Formula & Space group & System & Method & Remark & Result & experiment \\
\hline
MgCd4ZnS6 & P3m1 & +2.4% biaxial strain in the (10-10) plane & GGA-PBEsol & - & hole mass (harmonic mean over directions) 0.436 m_e; energy relative to the unstrained cell 6.958 meV/atom; mean in-plane stress, positive in tension 2.094 GPa & - \\
monoclinic W$_4$SeS$_7$ & No. 8 & -3% biaxial (100) strain at constant perpendicular cell length & GFN1-xTB (tight binding) & doubtful: it relaxed to a cell whose proportions differ from the given one's by over 8% & hole mass (harmonic mean over directions) 1.019 m_e; energy relative to the unstrained cell 24.83 meV/atom; mean in-plane stress, positive in tension -8.169 GPa & - \\
O3-NaScO$_2$ & - & - & mBJ & doubtful & hole mass (harmonic mean over directions) 1.367 m_e & - \\
rhombohedral CrGaO$_3$ & No. 155 & - & GGA-PBE & doubtful & hole mass (harmonic mean over directions) 3.613 m_e & - \\
monoclinic MgZnO$_2$ & No. 8 & +2% (010) biaxial strain & GGA-PBEsol & doubtful & hole mass (harmonic mean over directions) 0.903 m_e & - \\
monoclinic HfGeSi$_2$O$_8$ & No. 6 & - & GGA-PBE & - & hole mass (harmonic mean over directions) 1.654 m_e & - \\
tetragonal CsLiNb$_2$O$_6$ & No. 123 & - & r²SCAN & doubtful & hole mass (harmonic mean over directions) 0.992 m_e & - \\
CdInAlO4 & R3m & - & GGA-PBE & - & hole mass (harmonic mean over directions) 2.850 m_e & - \\
HfTi2SiO8 & C2/m & +2% biaxial strain in the (001) plane & PW91 & - & hole mass (harmonic mean over directions) 2.329 m_e & - \\
trigonal ScGe$_2$SbSe$_5$ & No. 156 & -2.25% biaxial (0001) strain at constant perpendicular cell length & rev-vdW-DF2 & doubtful: the gap is so narrow that the bands may be inverted & hole mass (harmonic mean over directions) 0.587 m_e & - \\
Cd4Se3Te & Cm & +2.25% shear strain between [010] and [100] & SCAN & - & hole mass (harmonic mean over directions) 0.207 m_e & - \\
MgZn3O4 & Cm & -1.5% biaxial strain in the (100) plane & GGA-PBE & - & hole mass (harmonic mean over directions) 0.705 m_e; energy relative to the unstrained cell 3.643 meV/atom; mean in-plane stress, positive in tension -3.209 GPa & - \\
monoclinic Al$_4$N$_3$F$_3$ & No. 5 & +2% (001) biaxial strain & r²SCAN & - & hole mass (harmonic mean over directions) 2.271 m_e; energy relative to the unstrained cell 7.531 meV/atom; mean in-plane stress, positive in tension 6.236 GPa & - \\
Mo2SeS3 & - & sheet, +0.8% uniaxial strain along a shortest lattice vector & GGA-PBEsol & - & hole mass (harmonic mean over directions) 0.586 m_e; energy relative to the unstrained cell 0.631 meV/atom; uniaxial stress, positive in tension 0.990 N/m & - \\
monoclinic AuNaTe$_4$ & No. 13 & at 2 GPa & GGA-PBE & doubtful: the gap is so narrow that the bands may be inverted & hole mass (harmonic mean over directions) 0.306 m_e & - \\
SnMgO2 & - & sheet, -1% biaxial strain in its plane & GLLB-SC & doubtful & hole mass (harmonic mean over directions) 1.385 m_e & - \\
cubic perovskite SrHfO$_3$ & - & - & GLLB-SC & doubtful & hole mass (harmonic mean over directions) 1.424 m_e & - \\
orthorhombic Li$_2$HSCl & No. 74 & - & GGA-PBEsol & - & hole mass (harmonic mean over directions) 1.329 m_e; shear modulus (Hill average) 4.47 GPa; Young's modulus (Hill average) 12.11 GPa; highest zone-centre vibration of the computed cell 2628 cm⁻¹; Poisson's ratio (Hill average) 0.355; longitudinal speed of sound in a polycrystal 3.674 km/s & - \\
rhombohedral Ag$_2$TaNbO$_6$ & No. 146 & +2.4% (11$\bar{2}$0) biaxial strain & r²SCAN & doubtful & hole mass (harmonic mean over directions) 1.900 m_e & - \\
triclinic K$_2$Li$_8$NbVO$_{10}$ & No. 1 & - & GGA-PBE & doubtful & hole mass (harmonic mean over directions) 2.604 m_e & - \\
rhombohedral Y$_2$Sc$_2$Al$_3$N$_7$ & No. 166 & - & LDA & doubtful: the gap is so narrow that the bands may be inverted & hole mass (harmonic mean over directions) 0.407 m_e & - \\
monoclinic Mg$_3$CdO$_4$ & No. 8 & - & r²SCAN & - & hole mass (harmonic mean over directions) 2.323 m_e & - \\
Mg3Cd2Zn3O8 & P3m1 & +3% uniaxial strain along [1-100], other dimensions held & PBE+D3 & - & hole mass (harmonic mean over directions) 0.799 m_e & - \\
TiO2(B) & C2/m & - & GFN1-xTB (tight binding) & doubtful & hole mass (harmonic mean over directions) 2.949 m_e & TiO2 (anatase, I41/amd): hole mass 0.8 m_e \\